First-principles data

| crystal | space group | functional | result |
|---|---|---|---|
| Ag3GeInO5 | P-1 | r2SCAN | volume 14.2 Å³ per atom |
| AlFeMgTe4 | P3m1 | r2SCAN | largest atomic moment 3.45 μB; magnetisation 0.00 T; lead of parallel spins over the best other order -285 meV per magnetic atom |